Simulation summary

Formula, Symmetry, Case, Method, Remark, Result
wurtzite AlN, -, "Ca substitutional on Al neighboring a Mg substitutional on Al, lowest formation energy configuration for each q", DFT (r2SCAN), the spin is unsure; not checked against measurements, "V_rel (q = +1, EF = VBM) 16.9 Å3; V_rel (q = +1, EF = CBM) 23.6 Å3; dE_f/dε_∥ ((001) biaxial strain, tension positive, charge state +1, EF = E_VBM) -330 meV/%; rate of change of formation energy with axial tensile strain, stress applied along [100] only, charge +1, electron chemical potential at the valence band maximum -118 meV/%"
wurtzite GaN, #186, "Ca substitutional on Ga neighboring a N-site vacancy, lowest formation energy configuration for each q", hybrid DFT (HSE06), not checked against measurements, "V_rel (q = +2, EF = VBM) 15.0 Å3; V_rel (q = +2, EF = CBM) 27.2 Å3; dE_f/dε_∥ ((001) biaxial strain, tension positive, charge state +2, EF = E_VBM) -371 meV/%; lowest slope of formation energy vs. tensile strain among defect orientations, uniaxial stress along [100], charge +2, Fermi level at the valence band maximum -133 meV/%; max. dE_f/dε over orientations (uniaxial stress ∥ [100], tensile ε > 0, q = +2, EF = E_VBM) -122 meV/%"
4H-SiC, #186, "Sc substitutional on Si neighboring antisite Si on the C sublattice, lowest formation energy configuration for each q", DD-r²SCAN, not checked against measurements, "V_rel (q = 0) 23.1 Å3; slope of the defect formation energy versus biaxial strain in the (001) plane (tensile positive) for charge state 0 -856 meV/%; formation energy change per unit tensile strain under [100] uniaxial stress, defect charge 0 -341 meV/%"
zircon-type ZrSiO4, -, "La substitutional on Zr neighboring a N substitutional on O, lowest formation energy configuration for each q", DFT (r2SCAN), the pair may not be bound; not checked against measurements, "V_rel (q = -2, EF = VBM) 21.5 Å3; V_rel (q = -2, EF = CBM) 12.7 Å3; dE_f/dε_∥ ((001) biaxial strain, tension positive, charge state -2, EF = E_VBM) -350 meV/%; lowest slope of formation energy vs. tensile strain among defect orientations, uniaxial stress along [100], charge -2, Fermi level at the valence band maximum -170 meV/%; max. dE_f/dε over orientations (uniaxial stress ∥ [100], tensile ε > 0, q = -2, EF = E_VBM) -165 meV/%"
wurtzite ZnO, -, "Li substitutional on Zn neighboring a Li substitutional on Zn, lowest formation energy configuration for each q", DD-r²SCAN, the pair may not be bound; not checked against measurements, "V_rel (q = -2, EF = VBM) -6.1 Å3; V_rel (q = -2, EF = CBM) -11.0 Å3; dE_f/dε_∥ ((001) biaxial strain, tension positive, charge state -2, EF = E_VBM) 66 meV/%; lowest slope of formation energy vs. tensile strain among defect orientations, uniaxial stress along [100], charge -2, Fermi level at the valence band maximum 16 meV/%; max. dE_f/dε over orientations (uniaxial stress ∥ [100], tensile ε > 0, q = -2, EF = E_VBM) 19 meV/%"
zincblende AlAs, -, "Sc substitutional on Al, lowest formation energy configuration for each q", DFT (r2SCAN), not checked against measurements, "V_rel (q = 0) 10.7 Å3; slope of the defect formation energy versus biaxial strain in the (001) plane (tensile positive) for charge state 0 -53 meV/%; formation energy change per unit tensile strain under [110] uniaxial stress, defect charge 0 -26 meV/%"
low quartz (SiO2), -, "C substitutional on Si neighboring a Hf substitutional on Si, lowest formation energy configuration for each q", hybrid DFT (HSE06), not checked against measurements, "V_rel (q = 0) -6.0 Å3; slope of the defect formation energy versus biaxial strain in the (001) plane (tensile positive) for charge state 0 16 meV/%; minimum ∂E_form/∂ε over orientations, uniaxial tension along [100] with lateral relaxation, charge state 0 -41 meV/%; highest slope of formation energy vs. tensile strain among defect orientations, uniaxial stress along [100], charge 0 80 meV/%"
monoclinic ZrO2, #14, "N substitutional on O neighboring a Ti substitutional on Zr, lowest formation energy configuration for each q", DFT (r2SCAN), not checked against measurements, "V_rel (q = -1, EF = VBM) -2.5 Å3; V_rel (q = -1, EF = CBM) -2.6 Å3; dE_f/dε_∥ ((001) biaxial strain, tension positive, charge state -1, EF = E_VBM) 67 meV/%; rate of change of formation energy with axial tensile strain, stress applied along [100] only, charge -1, electron chemical potential at the valence band maximum -21 meV/%"
diamond-cubic Ge, -, "substitutional Bi dopant neighboring a substitutional S dopant, lowest formation energy configuration for each q", hybrid DFT (HSE06), -, "V_rel (q = +1, EF = VBM) 14.8 Å3; V_rel (q = +1, EF = CBM) 22.9 Å3; dE_f/dε_∥ ((001) biaxial strain, tension positive, charge state +1, EF = E_VBM) -87 meV/%; lowest slope of formation energy vs. tensile strain among defect orientations, uniaxial stress along [110], charge +1, Fermi level at the valence band maximum -79 meV/%; max. dE_f/dε over orientations (uniaxial stress ∥ [110], tensile ε > 0, q = +1, EF = E_VBM) -6 meV/%"
C-type Y2O3, -, "Fe substitutional on Y, lowest formation energy configuration for each q", DD-r²SCAN, not checked against measurements, "V_rel (q = +1, EF = VBM) -14.9 Å3; V_rel (q = +1, EF = CBM) -10.2 Å3"
beta-Ga2O3, -, "Ca substitutional on Ga neighboring an O-site vacancy, lowest formation energy configuration for each q", DD-r²SCAN, not checked against measurements, "V_rel (q = +2, EF = VBM) 5.1 Å3; V_rel (q = +2, EF = CBM) 19.5 Å3"
cubic BN, -, "Sn in an interstitial position, ground-state configuration along the migration path", DFT-PBEsol, a rival form or path lies close; not checked against measurements, "V_rel (q = +2, EF = VBM) 26.6 Å3; V_rel (q = +2, EF = CBM) 27.5 Å3"